First-principles data

| formula | space group | case | functional | remark | result |
|---|---|---|---|---|---|
| HfN | P6₃/mmc, no. 194 | uniaxially strained by -2.25% along [0001] | r²SCAN | - | electronic DOS in a window of about ±0.2 eV centered on the Fermi energy 0.228 states/eV per atom; strain energy per atom 10.36 meV atom⁻¹; uniaxial normal stress (compression negative) -13.00 GPa |
| MnFeRhGe | F-43m, no. 216 | under biaxial strain of -1.6% in the (111) plane | HISS | doubtful: the cells may be in different spin or electronic states, so their differences needn't come from the stated change | electronic DOS in a window of about ±0.2 eV centered on the Fermi energy 0.259 states/eV per atom; spin polarization ratio near the Fermi energy 19.33 %; highest spin magnetic moment among all atomic sites 3.935 μ_B |
| HfW₂TaC₄ | C2/m, no. 12 | constrained to the TiW₂TaC₄ lattice | GGA-PBEsol | - | electronic DOS in a window of about ±0.2 eV centered on the Fermi energy 0.251 states/eV per atom |
| HfAgSi₂ | P4/nmm, no. 129 | - | GGA-PBEsol | - | electronic DOS in a window of about ±0.2 eV centered on the Fermi energy 0.385 states/eV per atom; G_VRH 76.82 GPa; Young's modulus (Voigt–Reuss–Hill average) 193.9 GPa; elastic stiffness coefficient c11 226.7 GPa; elastic stiffness coefficient c12 122.4 GPa; elastic stiffness coefficient c13 88.76 GPa |